{"formula": "C4H6FeO6", "sg": "No. 19", "xc": "r2SCAN+U+rVV10 shifted to the HSE06 gap", "onset of direct absorption at 1 per μm [eV]": 3.76, "calculated onset above band gap [eV]": 0.01, "onset of direct absorption at 10 per μm [eV]": 6.41, "direct absorption at 589 nm [per μm]": 0.00, "efficiency of an ideal solar cell 0.5 μm thick by direct absorption [%]": 0.4}
{"formula": "GaBiBaO4", "sg": "No. 11", "xc": "r2SCAN shifted to the HSE06 gap", "onset of direct absorption at 1 per μm [eV]": 4.15, "calculated onset above band gap [eV]": 0.03, "onset of direct absorption at 10 per μm [eV]": 4.78, "direct absorption at 589 nm [per μm]": 0.00, "efficiency of an ideal solar cell 0.5 μm thick by direct absorption [%]": 0.0}
{"formula": "BaRbAsS4", "sg": "No. 11", "xc": "r2SCAN+rVV10 shifted to the HSE06 gap", "onset of direct absorption at 1 per μm [eV]": 3.06, "calculated onset above band gap [eV]": 0.15, "onset of direct absorption at 10 per μm [eV]": 3.96, "direct absorption at 589 nm [per μm]": 0.00, "efficiency of an ideal solar cell 0.5 μm thick by direct absorption [%]": 3.8}
{"formula": "Tb(CH3ON)2(HCO2)3", "sg": "C2", "xc": "r2SCAN shifted to the HSE06 gap", "remark": "4f levels left out", "onset of direct absorption at 1 per μm [eV]": 6.51, "calculated onset above band gap [eV]": 0.05, "onset of direct absorption at 10 per μm [eV]": 6.80, "direct absorption at 589 nm [per μm]": 0.00, "efficiency of an ideal solar cell 0.5 μm thick by direct absorption [%]": 0.0}
{"formula": "MgCuLiS2", "sg": "No. 49", "xc": "r2SCAN shifted to the HSE06 gap", "onset of direct absorption at 1 per μm [eV]": 3.65, "calculated onset above band gap [eV]": 0.45, "onset of direct absorption at 10 per μm [eV]": 4.41, "direct absorption at 589 nm [per μm]": 0.00, "efficiency of an ideal solar cell 0.5 μm thick by direct absorption [%]": 0.8}
{"formula": "C11H9Cl2N3O5", "sg": "No. 2", "xc": "r2SCAN+rVV10 shifted to the HSE06 gap", "onset of direct absorption at 1 per μm [eV]": 3.57, "calculated onset above band gap [eV]": 0.02, "onset of direct absorption at 10 per μm [eV]": 4.08, "direct absorption at 589 nm [per μm]": 0.00, "efficiency of an ideal solar cell 0.5 μm thick by direct absorption [%]": 0.7}
{"formula": "MnCaSe2", "sg": "No. 164", "xc": "r2SCAN shifted to the HSE06 gap", "onset of direct absorption at 1 per μm [eV]": 3.00, "calculated onset above band gap [eV]": 0.38, "onset of direct absorption at 10 per μm [eV]": 3.27, "direct absorption at 589 nm [per μm]": 0.00, "efficiency of an ideal solar cell 0.5 μm thick by direct absorption [%]": 4.5}
{"formula": "O2PbF5", "sg": "No. 2", "xc": "r2SCAN+rVV10 shifted to the HSE06 gap", "onset of direct absorption at 1 per μm [eV]": 2.99, "calculated onset above band gap [eV]": 0.06, "onset of direct absorption at 10 per μm [eV]": 3.43, "direct absorption at 589 nm [per μm]": 0.00, "efficiency of an ideal solar cell 0.5 μm thick by direct absorption [%]": 3.8}
{"formula": "K2PuCl5", "sg": "Pnma", "xc": "r2SCAN+rVV10 shifted to the HSE06 gap", "onset of direct absorption at 1 per μm [eV]": 3.48, "calculated onset above band gap [eV]": 0.05, "onset of direct absorption at 10 per μm [eV]": 6.05, "direct absorption at 589 nm [per μm]": 0.00, "efficiency of an ideal solar cell 0.5 μm thick by direct absorption [%]": 1.1}
{"formula": "C4H10K2O12P4Zn2", "sg": "P-1", "xc": "r2SCAN+rVV10 shifted to the HSE06 gap", "onset of direct absorption at 1 per μm [eV]": 7.11, "calculated onset above band gap [eV]": 0.40, "onset of direct absorption at 10 per μm [eV]": 7.71, "direct absorption at 589 nm [per μm]": 0.00, "efficiency of an ideal solar cell 0.5 μm thick by direct absorption [%]": 0.0}
{"formula": "MnAgCl3", "sg": "No. 148", "xc": "r2SCAN+U shifted to the HSE06 gap", "onset of direct absorption at 1 per μm [eV]": 4.64, "calculated onset above band gap [eV]": 0.62, "onset of direct absorption at 10 per μm [eV]": 5.15, "direct absorption at 589 nm [per μm]": 0.00, "efficiency of an ideal solar cell 0.5 μm thick by direct absorption [%]": 0.0}
{"formula": "NbBi4O8Br", "sg": "No. 60", "xc": "r2SCAN shifted to the HSE06 gap", "onset of direct absorption at 1 per μm [eV]": 3.81, "calculated onset above band gap [eV]": 1.02, "onset of direct absorption at 10 per μm [eV]": 4.51, "direct absorption at 589 nm [per μm]": 0.00, "efficiency of an ideal solar cell 0.5 μm thick by direct absorption [%]": 2.5}
{"formula": "AlCuCOCl4", "sg": "No. 2", "xc": "r2SCAN+rVV10 shifted to the HSE06 gap", "onset of direct absorption at 1 per μm [eV]": 5.51, "calculated onset above band gap [eV]": 0.01, "onset of direct absorption at 10 per μm [eV]": 5.56, "direct absorption at 589 nm [per μm]": 0.00, "efficiency of an ideal solar cell 0.5 μm thick by direct absorption [%]": 0.0}
{"formula": "C7H8N2O4", "sg": "No. 2", "xc": "r2SCAN+rVV10 shifted to the HSE06 gap", "onset of direct absorption at 1 per μm [eV]": 3.98, "calculated onset above band gap [eV]": 0.25, "onset of direct absorption at 10 per μm [eV]": 4.99, "direct absorption at 589 nm [per μm]": 0.00, "efficiency of an ideal solar cell 0.5 μm thick by direct absorption [%]": 0.1}
{"formula": "AlCaF5", "sg": "No. 71", "xc": "r2SCAN shifted to the HSE06 gap", "onset of direct absorption at 1 per μm [eV]": 9.85, "calculated onset above band gap [eV]": 0.39, "onset of direct absorption at 10 per μm [eV]": 10.86, "direct absorption at 589 nm [per μm]": 0.00, "efficiency of an ideal solar cell 0.5 μm thick by direct absorption [%]": 0.0}
{"formula": "Ba5Si8O21", "sg": "No. 15", "xc": "r2SCAN shifted to the HSE06 gap", "onset of direct absorption at 1 per μm [eV]": 6.92, "calculated onset above band gap [eV]": 0.62, "onset of direct absorption at 10 per μm [eV]": 8.02, "direct absorption at 589 nm [per μm]": 0.00, "efficiency of an ideal solar cell 0.5 μm thick by direct absorption [%]": 0.0}
{"formula": "CaB2F8", "sg": "No. 148", "xc": "r2SCAN+rVV10 shifted to the HSE06 gap", "onset of direct absorption at 1 per μm [eV]": 11.24, "calculated onset above band gap [eV]": 0.24, "onset of direct absorption at 10 per μm [eV]": 11.76, "direct absorption at 589 nm [per μm]": 0.00, "efficiency of an ideal solar cell 0.5 μm thick by direct absorption [%]": 0.0}
{"formula": "Ba3YRhO6", "sg": "R-3c", "xc": "r2SCAN shifted to the HSE06 gap", "onset of direct absorption at 1 per μm [eV]": 3.93, "calculated onset above band gap [eV]": 0.07, "onset of direct absorption at 10 per μm [eV]": 4.15, "direct absorption at 589 nm [per μm]": 0.00, "efficiency of an ideal solar cell 0.5 μm thick by direct absorption [%]": 0.1}
{"formula": "ZnO2F2", "sg": "No. 13", "xc": "r2SCAN+rVV10 shifted to the HSE06 gap", "onset of direct absorption at 1 per μm [eV]": 4.83, "calculated onset above band gap [eV]": 0.01, "onset of direct absorption at 10 per μm [eV]": 4.85, "direct absorption at 589 nm [per μm]": 0.00, "efficiency of an ideal solar cell 0.5 μm thick by direct absorption [%]": 0.0}
{"formula": "Ca2PbF8", "sg": "C2/m", "xc": "r2SCAN shifted to the HSE06 gap", "onset of direct absorption at 1 per μm [eV]": 4.99, "calculated onset above band gap [eV]": 0.21, "onset of direct absorption at 10 per μm [eV]": 6.16, "direct absorption at 589 nm [per μm]": 0.00, "efficiency of an ideal solar cell 0.5 μm thick by direct absorption [%]": 0.0}
{"formula": "Al4P3O15H3", "sg": "No. 15", "xc": "r2SCAN shifted to the HSE06 gap", "onset of direct absorption at 1 per μm [eV]": 8.72, "calculated onset above band gap [eV]": 0.96, "onset of direct absorption at 10 per μm [eV]": 9.53, "direct absorption at 589 nm [per μm]": 0.00, "efficiency of an ideal solar cell 0.5 μm thick by direct absorption [%]": 0.0}
{"formula": "GaSeF", "sg": "No. 58", "xc": "r2SCAN+rVV10 shifted to the HSE06 gap", "onset of direct absorption at 1 per μm [eV]": 3.84, "calculated onset above band gap [eV]": 0.11, "onset of direct absorption at 10 per μm [eV]": 4.44, "direct absorption at 589 nm [per μm]": 0.00, "efficiency of an ideal solar cell 0.5 μm thick by direct absorption [%]": 0.3}
{"formula": "CuCaO2", "sg": "No. 12", "xc": "r2SCAN shifted to the HSE06 gap", "onset of direct absorption at 1 per μm [eV]": 3.94, "calculated onset above band gap [eV]": 0.37, "onset of direct absorption at 10 per μm [eV]": 3.94, "direct absorption at 589 nm [per μm]": 0.00, "efficiency of an ideal solar cell 0.5 μm thick by direct absorption [%]": 0.0}
{"formula": "K2PbCrCl6", "sg": "P-1", "xc": "r2SCAN+U+rVV10 shifted to the HSE06 gap", "onset of direct absorption at 1 per μm [eV]": 2.94, "calculated onset above band gap [eV]": 0.16, "onset of direct absorption at 10 per μm [eV]": 4.69, "direct absorption at 589 nm [per μm]": 0.00, "efficiency of an ideal solar cell 0.5 μm thick by direct absorption [%]": 2.2}
{"formula": "SbOF3", "sg": "P-1", "xc": "r2SCAN+rVV10 shifted to the HSE06 gap", "onset of direct absorption at 1 per μm [eV]": 5.09, "calculated onset above band gap [eV]": 0.19, "onset of direct absorption at 10 per μm [eV]": 5.78, "direct absorption at 589 nm [per μm]": 0.00, "efficiency of an ideal solar cell 0.5 μm thick by direct absorption [%]": 0.0}
{"formula": "MgCuP2O7", "sg": "No. 2", "xc": "r2SCAN shifted to the HSE06 gap", "onset of direct absorption at 1 per μm [eV]": 4.27, "calculated onset above band gap [eV]": 0.06, "onset of direct absorption at 10 per μm [eV]": 4.47, "direct absorption at 589 nm [per μm]": 0.00, "efficiency of an ideal solar cell 0.5 μm thick by direct absorption [%]": 0.0}
{"formula": "KTlZnF4", "sg": "I4mm", "xc": "r2SCAN shifted to the HSE06 gap", "onset of direct absorption at 1 per μm [eV]": 5.21, "calculated onset above band gap [eV]": 0.00, "onset of direct absorption at 10 per μm [eV]": 5.22, "direct absorption at 589 nm [per μm]": 0.00, "efficiency of an ideal solar cell 0.5 μm thick by direct absorption [%]": 0.0}
{"formula": "denningite-type MnCuTe4O10", "xc": "r2SCAN+U shifted to the HSE06 gap", "onset of direct absorption at 1 per μm [eV]": 3.37, "calculated onset above band gap [eV]": 0.04, "onset of direct absorption at 10 per μm [eV]": 3.92, "direct absorption at 589 nm [per μm]": 0.00, "efficiency of an ideal solar cell 0.5 μm thick by direct absorption [%]": 1.5}
{"formula": "VOHF", "sg": "No. 19", "xc": "r2SCAN+U shifted to the HSE06 gap", "onset of direct absorption at 1 per μm [eV]": 4.51, "calculated onset above band gap [eV]": 1.08, "onset of direct absorption at 10 per μm [eV]": 5.19, "direct absorption at 589 nm [per μm]": 0.00, "efficiency of an ideal solar cell 0.5 μm thick by direct absorption [%]": 0.1}
{"formula": "BiSr2KF8", "sg": "No. 139", "xc": "r2SCAN shifted to the HSE06 gap+SOC", "onset of direct absorption at 1 per μm [eV]": 6.02, "calculated onset above band gap [eV]": 0.12, "onset of direct absorption at 10 per μm [eV]": 6.02, "direct absorption at 589 nm [per μm]": 0.00, "efficiency of an ideal solar cell 0.5 μm thick by direct absorption [%]": 0.0}
{"formula": "CsLa(SO4)2", "sg": "P-3", "xc": "r2SCAN shifted to the HSE06 gap", "onset of direct absorption at 1 per μm [eV]": 7.41, "calculated onset above band gap [eV]": 0.12, "onset of direct absorption at 10 per μm [eV]": 7.56, "direct absorption at 589 nm [per μm]": 0.00, "efficiency of an ideal solar cell 0.5 μm thick by direct absorption [%]": 0.0}
{"formula": "Pa2GaMnO8", "sg": "No. 12", "xc": "r2SCAN shifted to the HSE06 gap", "onset of direct absorption at 1 per μm [eV]": 3.68, "calculated onset above band gap [eV]": 0.28, "onset of direct absorption at 10 per μm [eV]": 4.79, "direct absorption at 589 nm [per μm]": 0.00, "efficiency of an ideal solar cell 0.5 μm thick by direct absorption [%]": 0.7}